tetragonal PbTiO3 in P4mm
functional: G0W0@r²SCAN (with r²SCAN's spin-orbit coupling added)
calculated min. direct gap (G0W0, incl. SOC): 4.01 eV
calculated offset of the smallest direct gap above the band gap in G0W0 with SOC: 0.53 eV

BiRhTe in P213
functional: AMSET without the carriers' screening of phonons (r²SCAN's bands fitted to HSE06's, with spin-orbit coupling)
S (AMSET, n$_{e}$ = 10¹⁹ cm⁻³, T = 600 K): -67 μV K⁻¹
1/τ$_{POP}$ (electrons, pure crystal, 600 K): 24.9 per ps
relative contribution of polar optical phonons to electron scattering in the pure crystal at 600 K: 91 %
electron conductivity σ$_{n}$ at 600 K (10¹⁹ electrons/cm³, AMSET): 243 S/cm

Mn$_{3}$O$_{5}$(OH) in No. 8
functional: r2SCAN
magnetization M: 0.40 μ_B/atom

RbC$_{3}$O$_{3}$ in No. 12, (111) surface plane
functional: r²SCAN+rVV10
surface energy σ: 0.24 J/m^2

FeOBr in No. 59, temperature: 300, grain: 20
functional: Boltzmann equation in PET-OMat, on a structure that the potential relaxed and DFT didn't
average phonon broadening relative to mode frequency at 300 K from the BTE with a machine-learning force field: 3.06 %
relative coherence contribution to the lattice thermal conductivity at 300 K (BTE, machine-learned potential): 1.28 %
fractional four-phonon scattering rate Γ$_{4}$/Γ$_{tot}$ of heat-carrying phonons at 300 K from the Boltzmann transport equation (BTE) using an ML interatomic potential: 10.1 %
phonon MFP at 50% of cumulative κ$_{L}$ at 300 K from the Boltzmann transport equation with an MLIP: 60.4 nm

Ca3Bi2 in P-3m1
functional: Meep, on r²SCAN with the gap of HSE06
extinction ratio of the wire-grid polariser at a wavelength of 193 nm: 6.8 dB
transmittance of the wire-grid polariser at a wavelength of 193 nm: 22 %

Fe3Mo5N8 in C2/m
functional: r2SCAN
density ρ: 8.04 g/cm³
E$_{compound}$ − E$_{competing}$ phases: 27 meV atom⁻¹
cohesive energy (E$_{coh}$): 5.46 eV atom⁻¹
electronic density of states at the Fermi level N(E$_{F}$): 0.20 per eV per atom

Hf$_{2}$N$_{2}$S in No. 71
functional: r²SCAN+rVV10
bulk modulus K: 147 GPa

AlGeAs in No. 160
functional: r2SCAN
maximum directional lattice thermal conductivity at 300 K from the Boltzmann transport equation with r2SCAN: 53.39 W/m·K

Rb2TeS4 in P21/c
functional: HSE06
calculated bandgap energy: 2.55 eV

CaLaFeTaO6 in Pc
functional: Boltzmann equation in r²SCAN
ratio of coherence conductivity κ$_{c}$ to total lattice thermal conductivity κ$_{L}$ at 300 K (BTE with the r2SCAN functional): 19.00 %
r2SCAN Boltzmann-equation mean phonon linewidth relative to frequency at 300 K: 3.10 %

Rb$_{3}$Se$_{5}$ in No. 1
functional: r2SCAN
calculated bandgap energy: 0.61 eV